DFT results

Within r2SCAN+D3(BJ), Te5Se in C2 is found to have a volume of 33.1 Å³ per atom.
Within r2SCAN, NiZnS4 in P21/c is found to have a volume of 16.1 Å³ per atom.
Within PBE, B8As4BiSb3 in I-4m2, #119 is found to have a volume of 16.3 Å³ per atom.
Within rigid-ion Morse (force field), ZrSi2O6 in C222, #21 is found to have a volume of 17.7 Å³ per atom.